First-principles data

When orthorhombic Si2CN4 (Aea2, orthorhombic) is calculated with GFN1-xTB (tight binding), the m_e* is 1.60 m_e.
We ran r²SCAN on rhombohedral Ti3Si4C7 (R3m, rhombohedral) ((0001) in-plane biaxial strain of +2.4%) (remark: doubtful) and found that its m_e* is 0.85 m_e.
We ran revTPSS on BiSbSe3 (Cc) (remark: doubtful) and found that its m_e* is 0.19 m_e.
We ran TASK on KYS2 (R-3m) (on the lattice of KLaS2) and found that its m_e* is 0.76 m_e.